First-principles data

orthorhombic Ca2Hg (Pnma)
functional: r²SCAN
enthalpy of formation: -0.45 eV atom⁻¹
expt.: formation enthalpy = -120 kJ/mol (298 K, Knudsen effusion mass spectrometry)